First-principles data

Compound & System & Functional & Remark & Result \\
\hline
F-43m AlSb host with tellurium incorporated at 1.56% of the antimony lattice positions (2.7×10²⁰ cm⁻³) & neutral dopants in a periodic supercell, lattice constants fixed at the undoped r2SCAN+rVV10 values, without SOC & TASK on r2SCAN geometries & not checked against measurements & energy of the conduction valley at L relative to the band edge (undoped host) 0.373 eV; change on doping in the energy of the conduction valley at L relative to the band edge -0.003 eV; energy of the conduction valley at Γ relative to the band edge (undoped host) 0.956 eV; change on doping in the energy of the conduction valley at Γ relative to the band edge 0.030 eV \\
SiGe (F-43m) with Zn on 6.25% of the Si sites (1.5×10²¹ cm⁻³) & ordered alloy, periodic array of neutral dopants, at the undoped r2SCAN lattice, no spin-orbit coupling & r²SCAN & not checked against measurements & energy of the conduction valley at L relative to the band edge (undoped host) 0.421 eV; change on doping in the energy of the conduction valley at L relative to the band edge 0.043 eV \\
GaAs (F-43m) with Tl on 6.25% of the Ga sites (1.4×10²¹ cm⁻³) & periodic array of neutral dopants, at the undoped r2SCAN lattice, no spin-orbit coupling & HSE06 on r2SCAN geometries & not checked against measurements & energy of the conduction valley at L relative to the band edge (undoped host) 0.414 eV; change on doping in the energy of the conduction valley at L relative to the band edge 0.005 eV \\
F-43m ZnTe host with gallium incorporated at 1.56% of the zinc lattice positions (2.8×10²⁰ cm⁻³) & neutral dopants in a periodic supercell, lattice constants fixed at the undoped r2SCAN+rVV10 values, without SOC & r²SCAN & not checked against measurements; its carriers are neither clearly free nor bound & energy of the conduction valley at L relative to the band edge (undoped host) 0.355 eV \\
GaSb:Se (F-43m, [Se] = 1.1×10²¹ cm⁻³, 6.25% of the Sb sublattice) & neutral dopants in a periodic supercell, lattice constants fixed at the undoped r2SCAN+rVV10 values, without SOC & HSE06 on r2SCAN geometries & not checked against measurements & energy of the conduction valley at L relative to the band edge (undoped host) 0.178 eV; change on doping in the energy of the conduction valley at L relative to the band edge 0.271 eV; energy of the conduction valley at 0.81 of the way from Γ to X relative to the band edge (undoped host) 0.527 eV; change on doping in the energy of the conduction valley at 0.81 of the way from Γ to X relative to the band edge 0.301 eV \\